When Sn substituting for Si (site 3 of 3) in Ca4Au5Si3 (Cm) (1 in 9) is calculated with DFT (PBEsol), the ΔE_sub is -0.01 eV.
We ran DFT (r2SCAN) on the (100) surface of orthorhombic BaRu2Ge2 (Fddd) (t_film = 7.9 Å) and found that its specific surface energy is 1.39 J m⁻².
When a neutral O-site vacancy (3-fold site) in trigonal BaAl2Ti2O8 (P-3) (simulation box of 26 atoms) is calculated with DFT (r2SCAN), the average outward displacement of the defect's nearest neighbors is -0.073 Å and the maximum displacement of a host atom from its unrelaxed position is 0.653 Å.
We ran rVV10 on an isolated sheet of orthorhombic GeSbTe (Pnna) (N = 2 layers) and found that its directional harmonic mean hole mass ⟨1/m_h*⟩⁻¹ is 0.841 m₀.
We ran DFT (r2SCAN) on Li substituting for Si (site 1 of 2) in monoclinic SiO2 (C2/m) (1 out of 12) and found that its total magnetization of the cell is 0.999 μ_B and its largest single-site spin moment (m_max) is 0.365 μ_B.
When Al substituting for Ga in orthorhombic Sr2Au3Ga (Pmm2) (1 out of 4) is calculated with DFT (r2SCAN), the ΔE_sub is 0.13 eV.
We ran MS1 on cubic CaAu7 (Fm-3m) and found that its mean density of states in a window of roughly ±0.4 eV centred on E_F is 0.334 states/eV per atom.
We ran hybrid DFT (HSE06) on P substituting for N in chalcopyrite ZnSnN2 (I-42d) (1 in 16) and found that its calculated width of the largest electronic gap close to E_F is 0.818 eV and its calculated ε(lowest unoccupied) − ε(highest occupied) is 0.818 eV.
We ran DFT (r2SCAN) on O substituting for N (next to 3 Mo and 3 V) in trigonal V3Mo5N8 (P-3m1) (1 out of 16) and found that its unit cell dimension a is 5.650 Å, its c lattice constant is 5.513 Å, its ⟨d_NN⟩ (dopant site, 6-fold coordination) is 2.249 Å and its per-atom volume change ΔV/V_0 is 0.701 %.
When monoclinic Pd2NiGe4 (C2/m) is calculated with SG4, the mean density of states in a window of roughly ±0.4 eV centred on E_F is 0.410 states/eV per atom.
We ran DFT (LDA) on hexagonal Zr3Ti3GaSb2 (P-62m) and found that its mean density of states in a window of roughly ±0.4 eV centred on E_F is 0.639 states/eV per atom.
When Si substituting for Ga in orthorhombic AuGa (Pnma) (12.5% Si doping) is calculated with DFT (PBEsol), the mean density of states in a window of roughly ±0.4 eV centred on E_F is 0.255 states/eV per atom.
We ran DFT (LDA) on a neutral P-on-Pt antisite in tetragonal BaPt2P2 (I4/mmm) (25-atom cell, chemical potentials of the pure elements) (remark: doubtful: it includes the strain energy of another functional's geometry) and found that its E_f is 0.21 eV.
When the (11-20) surface of 2H-YCuO2 (t_film = 5.3 Å) is calculated with hybrid DFT (HSE06), the average nearest-neighbor distance is 1.901 Å, the film thickness measured between the outermost atomic centers is 3.303 Å and the minimum distance between any two atoms is 1.805 Å.
We ran DFT (PBEsol) on the (110) surface of cubic ordered RuGe0.5Si0.5 (Fm-3m) (t_film = 4.2 Å) and found that its specific surface energy is 1.86 J m⁻².
When cubic TiRuFeAl (F-43m) is calculated with DFT (LDA), the mean density of states in a window of roughly ±0.2 eV centred on E_F is 0.959 states/eV per atom, the avg. Fermi velocity v_F is 2.512 10⁵ m/s, the spin polarisation near the Fermi level is -46.31 % and the largest single-site spin moment (m_max) is 0.709 μ_B.